Calculated properties

At the PBEsol level, a Rb₂CaBr₄(010) slab [C2/m] (10.8 Å thick film) shows a surface energy of 0.27 J/m².